Calculated properties

beta-Sn3N4, +2% uniaxial strain along [0001], other dimensions held by CHGNet 0.3.0 (machine-learned potential) => total energy per atom referenced to zero strain 2.484 meV atom⁻¹, σ_uniaxial (tensile > 0) 2.425 GPa
VPtSi [F-43m, cubic] by DFT-PBEsol => ΔEf -0.45 eV per atom
SiGe [P63/mmc, hexagonal] by DFT (LDA) => D(E) averaged from about 0.2 eV below to about 0.2 eV above EF 0.334 states/eV per atom, average band velocity magnitude at EF 11.91 10⁵ m/s, energy per atom referenced to the I-4m2 structure 44.55 meV atom⁻¹
SnBiSbSe4 [R3m, rhombohedral], +2% uniaxial strain along [0001] by DFT (r2SCAN) => atomic volume 27.5 Å³ per atom
hcp Ag [P63/mmc], +1.5% biaxial strain in the (0001) plane by PET-OMat-S (machine-learned potential) => lowest optical phonon frequency at Γ (imaginary shown as negative) 72.83 cm^-1
HfZrCl8 [P-1, triclinic], -1.2% biaxial strain in the (100) plane by PBE+D3(BJ) => first-shell Cl bond distance (max.) 2.675 Å, εzz (z normal to the (100) plane) 1.381 %
SnZnO2 [C2/m, monoclinic] by DFT-PBEsol => ΔEf -1.11 eV per atom
zinc-blende AlAs [F-43m], +6.75% shear strain between [110] and [001] by DFT (r2SCAN) => total energy per atom referenced to zero strain 19.02 meV atom⁻¹, stress in shear 3.955 GPa
MoS2, freestanding sheet, +1.5% uniaxial strain along a shortest lattice vector by revPBE => ionization potential 5.79 eV
CdSnO3 [C2/m, monoclinic], +2% biaxial strain in the (010) plane, other dimensions held by DFT-PBEsol => total energy per atom referenced to zero strain 7.599 meV atom⁻¹, average in-plane stress (σxx + σyy)/2 (tensile > 0) 4.553 GPa
CoCu [Pmmn], on the lattice of PtCu by DFT-PBEsol => average distance from the Co site to its 12 nearest neighbors 2.651 Å
GeTi2O6 [C2, monoclinic] by MACE-MPA-0 (machine-learned potential) => B0 19 GPa
Ge2Y2Te5 [P-3m1], -0.5% uniaxial strain along [1-100] by PBE0@PBE => calculated minimum vertical band gap 1.910 eV
MoSn2S6 [C2/m, monoclinic], +1% uniaxial strain along [100] by optB88-vdW => D(E) averaged from about 0.2 eV below to about 0.2 eV above EF 0.464 states/eV per atom, spin polarisation of the electronic states near the Fermi level 36.33 %, maximum local spin moment 0.478 Bohr magnetons
Mg3ZnS4 [Pm-3m, cubic] by DFT-PBE => ΔEf -1.19 eV per atom
BaPtAl [P-6m2, hexagonal] by RPBE (remark: doubtful) => average band velocity magnitude at EF 3.707 10⁵ m/s
SnGeSe4 [I-4, tetragonal] by DFT-PBEsol => calculated minimum vertical band gap 1.334 eV
CuCr4VS8 [F-43m], +1.5% biaxial strain in the (001) plane by DFT-PBE (remark: not the ground state) => net magnetization 0.71 μB per atom
Sc2ZnSn [P4/mmm, tetragonal], on the lattice of Sc2ZnPb by PW91+SOC => D(E) averaged from about 0.2 eV below to about 0.2 eV above EF 0.617 states/eV per atom, average band velocity magnitude at EF 3.127 10⁵ m/s
HfSi4C5 [R3m, rhombohedral] by GFN1-xTB (tight binding) => calculated energy band gap 1.29 eV
MgPbO2 [P4/nmm, tetragonal] by r2SCAN+rVV10 => ΔEf -1.97 eV per atom
La2MnNiO6 [Fm-3m, cubic] by DFT-PBEsol => maximum local spin moment 2.882 Bohr magnetons [experimental value: La2MnNiO6 (double perovskite): ordered moment = 3 μB (ceramic, for Mn, neutron diffraction)]
Sn [P4/nmm, tetragonal], -1% uniaxial strain along [001] by DFT (LDA) => D(E) averaged from about 0.4 eV below to about 0.4 eV above EF 0.551 states/eV per atom, total energy per atom referenced to zero strain -5.612 meV atom⁻¹, σ_uniaxial (tensile > 0) -1.808 GPa
Ga2CS [P3m1] by PET-OMAD-S (machine-learned potential) => lowest optical phonon frequency at Γ (imaginary shown as negative) 104.3 cm^-1